DFT results

Within ωB97M-V/SMD//B3LYP-D4 with no outer waters, [Ge(C6H5O)(OH)5]2− in water (octahedral, singlet, ligand bound by 1 phenolic O; ligand, in any protonation state: phenolate) is found to have a Ge–O (ligand phenolic) Wiberg bond order of 0.44, a lowest Ge–OH WBI of 0.55 and a greatest Wiberg bond index from Ge to a hydroxido ligand of 0.57.